Calculated properties

formula  space group  case  theory  remark  result
N on Sb's site in free-standing monolayer antimonene (buckled honeycomb)  -  -  rev-vdW-DF2  depends on the cell's size; such values missed their lab check  (0/-) level relative to the valence band maximum 1.34 eV; (0/-) level's depth below the conduction band minimum -0.12 eV; charge-state transition energy E(0/-1) on the absolute vacuum scale -3.61 eV
H2O2 + GeHF2(GeH3) reaction yielding H2O + GeHF2(OGeH3) in water  -  undissociated molecules at 1 mol/L in pure water, no explicit solvent  ωB97M-V/C-PCM//B3LYP-D4  checked against only a few measurements  free energy of reaction ΔG_r (T = 25 °C) -367.3 kJ mol⁻¹
MgO  Fm-3m  Os on Mg's site, in its lowest form at each charge  DD-r2SCAN  not checked against measurements  relaxation volume (charge state +1, electron reservoir at the VBM) 2.6 Å3; relaxation volume of the defect with charge +1, electron chemical potential at the CBM 13.0 Å3
bare CoSi2(111), ending in a Si-Co-Si trilayer  -  surface Co atom (bonded to 7 Si, and to S of the adsorbate; 0.7 Å below the adsorbate-free surface's top heavy atom) beside reacted SOCl2 (split into OS (on Co and Si) and 2 × Cl (on Co and Si)), coverage 0.91 per nm²  RPBE ΔSCF on r2SCAN+rVV10 geometries  its lab check passed, but had no case like this; other products may be lower  XPS chemical shift of Co 2p3/2 from the substrate component 0.00 eV
amorphous Si3N4 with 4.3 NH2 and 4.3 NH per nm²  -  CF3COOH adsorbed, 1.16 nm² cell, gas at 10 Pa  transition-state theory on HSE06-D3(BJ)//r2SCAN+rVV10  not checked against measurements; one patch of a glass that a learned potential made; the slab has a lower form  log10 of the equilibrium fractional coverage of the molecular (non-dissociated) precursor state at 250 °C, ignoring its reactions -4.8
a-Al2O3 with a surface OH coverage of 7.2 per nm²  -  reaction O-H* + MoO2Cl2 → O-MoO2Cl* + HCl at a full inhibitor layer of iodoethane (bound by EtI + H* → C2H5* + HI; 4.5 per nm²), 1.11 nm² cell  ωB97M-V//r2SCAN+rVV10  not checked against measurements; one patch of a glass that a learned potential made; the slab has a lower form  energy change of reaction from isolated reactants to adsorbed products -0.58 eV
bare tungsten(110)  -  reaction [C5H4N]* + HfI4 → I* + [C5H4N]HfI3* at a full inhibitor layer of pyridine (bound by pyridine → C5H4N* + ½ H2; 4.7 per nm²), less one molecule per cell,, 1.48 nm² cell  rev-vdW-DF2//r2SCAN+rVV10  not checked against measurements  energy change of reaction from isolated reactants to adsorbed products -1.25 eV
single gas-phase pair of neutral Rb and Ba atoms  -  lowest electronic state found, relative to the separate atoms  scalar-relativistic LDA  not checked against measurements  two-body interaction energy at 0.8 Å separation 606.6 eV; two-body interaction energy at 0.9 Å separation 391.0 eV; two-body interaction energy at 1 Å separation 264.4 eV; two-body interaction energy at 1.1 Å separation 184.0 eV; two-body interaction energy at 1.2 Å separation 130.0 eV; two-body interaction energy at 1.3 Å separation 92.39 eV
gas-phase reaction TaF3Cl2 → TaF3Cl + Cl  -  -  PBE0-D3(BJ)  -  d_reactant(Ta-Cl), leaving ligand 2.264 Å; summed Wiberg-Mayer bond order to the departing ligand 1.06; relaxed force constant of the dissociating bond 267 N/m; Q_Bader(L), L = leaving ligand, reactant geometry -0.52 e; vertical electronic dissociation energy (unrelaxed fragments) 469 kJ mol⁻¹
amorphous oxide with a metal composition of In:Ga:Zn = 10:1:1  -  In atom (with a share of the trapped electrons; neighbours O at 2.12, 2.18, 2.31 and 2.33 Å; nearest metal In at 3.03 Å; 3.92 Å from the defect) at interstitial H (charge -1; as a hydroxyl; nearest metals In at 2.6 Å, In at 2.6 Å, In at 2.8 Å, In at 2.9 Å and In at 3.0 Å)  r2SCAN  not checked against measurements; a learned potential made the glass; it may ionize in a larger cell; metals trap two of the electrons, and in HSE06 such forms are almost never as stable as charge +1; includes a lasting rearrangement of the glass; without the cell's charged background, about 0.2 eV higher per unit of positive charge; with the core hole its sign may differ  ΔE_B(In 1s, initial state) with respect to the pristine-film In average 0.42 eV; defect-induced initial-state shift in the In 1s binding energy of the same atom 0.45 eV
wurtzite AlN  P63mc  Au on Al's site, in its lowest form at each charge  DD-r2SCAN  not checked against measurements  relaxation volume (charge state -1, electron reservoir at the VBM) 10.2 Å3; relaxation volume of the defect with charge -1, electron chemical potential at the CBM 3.2 Å3; linear strain dependence of the formation energy under in-plane biaxial tension on (001), defect charge -1, Fermi level pinned at the valence band edge -346 meV/%; linear coefficient of E_f(ε) for uniaxial stress in the [100] direction, ε > 0 in tension, charge state -1, ε_F at the VBM -123 meV/%
substitutional F on the O site in amorphous Ga-Zn-O (Ga:Zn = 1:2)  -  at an O site originally bonded to Ga at 1.82 Å, Zn at 1.92 Å, Zn at 1.99 Å  HISS  a learned potential made the glass; not checked against measurements; one site in one model; includes a lasting rearrangement of the glass  (+/-) level's depth below the conduction band minimum -0.48 eV
the gas-phase reaction CH3C(O)OH + cyclo[OSiH2OSiH2OSiH2OSiH2] → CH3C(O)OSiH2OSiH2OSiH2OSiH2OH  -  second reactant: a molecular model of a siloxane ring of four Si; surface modeled: silica  ωB97X-D3(BJ)  -  net atomic charge on the product's reaction-site Si from Hirshfeld population analysis 0.49 e
tetragonal Mg2TiIr5B2  No. 127  r2SCAN structure  r2SCAN with spin–orbit coupling + Boltzmann transport with a constant mean free path  not checked against measurements  transverse orbital magnetoresistance Δρ/ρ at Bλ = 100 T nm (averaged over three axes) 3.7 %; transverse orbital magnetoresistance Δρ/ρ at Bλ = 1000 T nm (averaged over three axes) 110 %; three-axis-averaged longitudinal orbital magnetoresistance at Bλ = 100 T·nm 0.88 %; three-axis-averaged longitudinal orbital magnetoresistance at Bλ = 1000 T·nm 18 %
amorphous SiO2 with one OH group to six Si (modelled as Si36O75H6)  -  reaction Si-OH + HCl → Si-Cl + H2O of one molecule with one Si-OH bond, at one 1.62 Å bond picked as typical, with the attacked Si bonded to 4 O, and the leaving O to 1 H and 1 Si at an angle of 115° to the bond  r2SCAN+rVV10  barely checked against measurements; the glass is a bond-switching model; probably about 0.2 eV too low, to judge by coupled cluster on molecules; leaves out any barrier to the bond's final parting  saddle-point energy (isolated molecule + pristine glass taken as zero) 0.98 eV; activation energy relative to the molecule's lowest-energy state next to the bond 1.12 eV
wurtzite-type ZnO with strontium substituted on 4.17% of the cation sites  -  stress-free, one quasi-random Zn46Sr2O48 cell  HSE06  this method missed its lab check  theoretical energy gap (counting any defect levels) 2.61 eV
InGaZnO4 in the amorphous state  -  Ga atom (neighbours O at 1.83, 1.87, 1.88 and 1.88 Å; nearest metal Ga at 2.92 Å; 4.43 Å from the defect) at an O vacancy (charge +1; the missing O was bonded to 2 In and 1 Zn; nearest metals In at 1.9 Å, In at 1.9 Å, Zn at 2.9 Å, Zn at 3.4 Å and Ga at 3.6 Å)  LAK on r2SCAN geometries  not checked against measurements; a learned potential made the glass; the isotropic part lacks core polarization; this form is never the stable one in HSE06  isotropic component of the ⁶⁹Ga hyperfine coupling tensor 20.3 MHz; ⁶⁹Ga principal HFCC (smallest in magnitude) 17.4 MHz; ⁶⁹Ga hyperfine coupling A_yy (intermediate-magnitude principal value) 18.0 MHz; largest-magnitude ⁶⁹Ga A-tensor principal component 25.5 MHz
bare m-HfO2(-111) surface  -  C atom (in C4H12NSi; bonded to 3 H and Si; one of 2 alike) of reacted SiMe2(NMe2)2 (split into C4H12NSi (on Hf and O) and C2H6N (on Hf)), coverage 0.76 per nm²  HSE06 ΔSCF on r2SCAN+rVV10 geometries  its lab check passed, but had no case like this; other products may be lower  C 1s XPS peak position on a binding-energy scale zeroed at the adsorbate-free surface's vacuum level and calibrated with one measured line 289.94 eV
oxygen-deficient ZrO2 in the antipolar Pbca phase, with 4.69% of oxygen sites empty and no charge compensation  -  stress-free, Zr32O61 cell  HSE06 on r2SCAN+rVV10 geometries  not checked against measurements  theoretical energy gap (counting any defect levels) 1.88 eV
decomposition of adsorbed SiBrI to adsorbed SiBr and adsorbed I on silicon-terminated HfSi(210) (indexed with b < c < a)  -  -  RPBE//rev-vdW-DF2  not checked against measurements  ΔE of reaction with adsorbates at infinite separation -0.23 eV
the gas-phase reaction B(OtBu)3 + HF → BF(OtBu)2 + tBuOH  -  -  ωB97M(2)//PBE0-D3(BJ)  not checked against measurements; the barrier from the reactants' complex may be much higher  H_TS − ΣH(separated reactants) at 298 K, one step 69.9 kJ mol⁻¹
Si2N2O in the amorphous state  -  reaction Si-N + HF → Si-F + H-N of one molecule with one Si-N bond, at one 1.75 Å bond picked as typical, with the attacked Si bonded to 1 O and 3 N, and the leaving N to 3 Si at angles of 87° and 134° to the bond  rev-vdW-DF2 on r2SCAN+rVV10 geometries  the same calculation in r2SCAN+rVV10 missed its lab check on reaction energies; a learned potential made the glass; other bonds change too  reaction energy relative to the gas-phase molecule and the pristine glass (negative = exothermic) 0.76 eV
cubic boron arsenide (BAs)  No. 216  in tension along [100], other stresses relaxed  r2SCAN  -  d(B–As) of the most stretched bond at tensile strain ε = 0% 2.072 Å; d(B–As) of the most stretched bond at tensile strain ε = 1% 2.077 Å; d(B–As) of the most stretched bond at tensile strain ε = 2.5% 2.084 Å; d(B–As) of the most stretched bond at tensile strain ε = 5% 2.097 Å; d(B–As) of the most stretched bond at tensile strain ε = 7.5% 2.112 Å; d(B–As) of the most stretched bond at tensile strain ε = 10% 2.128 Å
monoclinic (P21/c) HfO2 with Zr on 25% of the cation sites, with the dopants filling adjacent cation planes in turn, normal to the polar phase's b axis  -  stress-free, Hf24Zr8O64 cell  r2SCAN+rVV10  -  mean q_B(Zr) 2.68 e; mean q_B(Hf) 2.72 e; mean q_B(O) -1.36 e
amorphous In-Zn oxide (In:Zn = 1:2)  -  Zn atom (bonded to 5 O; 2.87 Å from the defect) at an O vacancy holding one H (charge +1; as H on metal; the missing O was bonded to 4 In; nearest metals In at 1.9 Å, In at 2.2 Å, In at 2.5 Å, Zn at 2.9 Å and In at 2.9 Å)  r2SCAN  such values missed their lab check; a learned potential made the glass  C_Q (e²qQ/h) of ⁶⁷Zn 12.8 MHz; EFG asymmetry parameter η 0.58
wurtzite-structure Al0.75Sc0.25N containing 8.33 at.% zinc and 8.33 at.% titanium relative to total cations  -  stress-free, one quasi-random Al28Sc12Ti4Zn4N48 cell  LDA  -  open-circuit longitudinal sound velocity along the c axis 8.23 km/s
3-layer stack of GaS in AbbA BaaB AbbA stacking  -  sites lettered from the bottom, anions in capitals  HSE06 on r2SCAN+rVV10 geometries  not checked against measurements  contribution of layer 2 from the bottom to the conduction band minimum 52 %; contribution of layer 3 from the bottom to the conduction band minimum 24 %
orthorhombic zirconium monosilicide (ZrSi)  No. 63  silicon-on-zirconium-site plus zirconium monovacancy pair  r2SCAN  not checked against measurements  binding energy of the complex (> 0 is attractive) for Zr vacancy and Si on Zr's site 0.24 eV
gaseous RuF4  -  name: ruthenium tetrafluoride  B2GP-PLYP-D3(BJ)//ωB97X-D3(BJ)  not checked against measurements; a ground state's spin is unsure  adiabatic ionisation potential (AIP) 11.53 eV
Cl substituting for Co at the coincidence interface of Si-terminated CoSi2(111) with Si-terminated 3C-SiC(111)  -  one solute atom per 1.10 nm², matched at 9:13 surface cells, rotated by 13.9°, SiC strained by 1.5% and 1.5%  r2SCAN  not checked against measurements; an idealized interface, with no sites tried inside the SiC; a lower, rearranged form isn't counted  E_seg^FS, substitutional solute from bulk CoSi2 to the CoSi2 fracture surface (negative = bound) -4.05 eV
gas-phase ion-pair formation e⁻ + PhNO2 → Ph⁺ + NO2⁻ + e⁻  -  parent molecule: nitrobenzene  PBE0-D3(BJ)//ωB97X-D3(BJ)  not checked against measurements  reaction threshold energy from thermochemistry at 0 K 9.26 eV
cubic nickel disilicide (NiSi2)  No. 225  V_Si center  r2SCAN + dilute-defect thermodynamics with r2SCAN vibrations  this method missed its lab check on diffusion in compounds; which defect holds an off-stoichiometry is unsure  log10 of the equilibrium defect concentration per lattice site at 400 °C in the stoichiometric crystal -4.5; log10 of the equilibrium defect site fraction (per lattice site) at 400 °C, 0.2 at.% Ni excess -3.0; log10 of the equilibrium defect site fraction (per lattice site) at 400 °C, 0.2 at.% Si excess -5.6